Computed values

trigonal BIn2PSb2 (P3m1), (11-20) face, 4.2 Å slab
functional: PBE+D3(BJ)
ionization energy: 5.0 eV

orthorhombic CLi2Sr2Te (Pmn21), (1 0 0) face, 8.2 Å slab
functional: LDA
ionization energy: 2.7 eV

InSe (indium monoselenide), 2D sheet
functional: HSE03
ionization energy: 5.8 eV

wurtzite GaSb (P63mc), (10-10) surface, 3.8 Å film
functional: r2SCAN
ionization energy: 5.1 eV
observed: GaSb (F-43m): ionisation energy = 4.76 eV